Simulation summary

compound & case & method & remark & area-normalized resistance [fΩ m²] & mean reflection coefficient for electrons [%] & Landauer G/A [×10¹⁵ S/m²] \\
\hline
Σ59 (7-13)[11-2] symmetric tilt grain boundary in bcc W & - & PBEsol + Landauer transport & the same calculation in r2SCAN missed its lab check & 1.21 & 53.2 & 0.4405 \\
the Σ83 (119)[1-10] symmetric tilt grain boundary in rock-salt HfN & - & PBEsol+SOC + Landauer transport & the same calculation in r2SCAN missed its lab check on pure metals' clean boundaries; may depend on the cell's size & 1.64 & 63.2 & 0.3852 \\
the hcp Ru(0001) / 4 atomic planes of bcc Nb(110) / hcp Ru(0001) junction & listed from the bottom up, matched at 11:9:11 surface cells, strained by up to 0.2%, each crystal's close-packed rows turned from the last one's by 5° then 5° & LAK + Landauer transport & the same calculation in r2SCAN missed its lab check on sharp joins of pure metals; an idealized interface & 1.36 & 69.7 & 0.5138 \\
bcc Mo(001)/O/bcc Mo(001) junction with 45.3 O atoms per nm² & stacking from bottom to top, close-packed rows parallel & PBEsol + Landauer transport & the same calculation in r2SCAN missed its lab check on sharp joins of pure metals; an idealized interface; its magnetic state is unsure; a lower structure may exist & 10.7 & 93.2 & 0.08726 \\
C11b MoSi2(110) / 4 atomic planes of bcc W(110) / C11b MoSi2(110) junction & written from the bottom layer up, lattice-matched with 4:10:4 surface cells, strains up to 0.7%, close-packed rows misoriented by 4° at the lower interface and 4° at the upper & LAK + Landauer transport & the same calculation in r2SCAN missed its lab check on sharp joins of pure metals; an idealized interface; sensitive to the cell, as the crystal has few channels & 20.7 & 68.3 & 0.03307 \\